Computed values

crystal, symmetry, system, method, remark, result
Cu4B4TeSSe6, "P1, #1", -, PET-OMAD-S (machine-learned potential), -, shear modulus (Hill average) 48.56 GPa; Young's modulus (Hill average) 124.5 GPa; Poisson's ratio (Hill average) 0.282; longitudinal speed of sound in a polycrystal 5.256 km/s; transverse speed of sound in a polycrystal 2.896 km/s; elastic Debye temperature 376.0 K
CaP2GeO6, "R-3, #148", -, DFT (r2SCAN), doubtful: the cell's symmetry or starting geometry may have kept it from a lower structure, shear modulus (Hill average) 21.95 GPa; Young's modulus (Hill average) 59.43 GPa; elastic constant C11 125.5 GPa; elastic constant C12 68.52 GPa; elastic constant C13 61.29 GPa; elastic constant C33 58.82 GPa
MgCdHg2Te4, "I-4m2, #119", -, MACE-MPA-0 (machine-learned potential), -, shear modulus (Hill average) 13.03 GPa; Young's modulus (Hill average) 34.66 GPa; elastic constant C11 72.04 GPa; elastic constant C12 29.23 GPa; elastic constant C13 22.01 GPa; elastic constant C33 36.84 GPa
Ba2Bi2S7, "Imma, #74", -, MACE-MPA-0 (machine-learned potential), -, shear modulus (Hill average) 15.29 GPa; Young's modulus (Hill average) 41.46 GPa; Poisson's ratio (Hill average) 0.356; longitudinal speed of sound in a polycrystal 3.783 km/s; transverse speed of sound in a polycrystal 1.789 km/s; elastic Debye temperature 195.1 K
Hf3As4, "C2/m, #12", -, PET-MAD-S 1.6 (machine-learned potential), -, shear modulus (Hill average) 62.81 GPa; Young's modulus (Hill average) 151.7 GPa; Poisson's ratio (Hill average) 0.208; longitudinal speed of sound in a polycrystal 4.294 km/s; transverse speed of sound in a polycrystal 2.608 km/s; elastic Debye temperature 308.8 K
ScNbMnFe, F-43m, -, PET-OMat-S (machine-learned potential), -, shear modulus (Hill average) 60.82 GPa; Young's modulus (Hill average) 161.3 GPa; elastic constant C11 280.6 GPa; elastic constant C12 91.49 GPa; elastic constant C44 44.91 GPa; Poisson's ratio (Hill average) 0.326
ordered Sn1.5Ge1.5Pb, "R3m, #160", -, PET-MAD-S 1.6 (machine-learned potential), -, shear modulus (Hill average) 19.49 GPa; Young's modulus (Hill average) 51.06 GPa; elastic constant C11 75.06 GPa; elastic constant C12 32.53 GPa; elastic constant C13 27.23 GPa; elastic constant C33 78.99 GPa
HfMn2Ni9, "I4/mmm, #139", I4/mmm order with 67% unlike pairs, PET-OMat-S (machine-learned potential), -, shear modulus (Hill average) 86.19 GPa; Young's modulus (Hill average) 221.3 GPa; highest zone-centre vibration of the computed cell 288.5 cm⁻¹; energy relative to the P4/mmm order 14.88 meV/atom; Poisson's ratio (Hill average) 0.284; longitudinal speed of sound in a polycrystal 5.454 km/s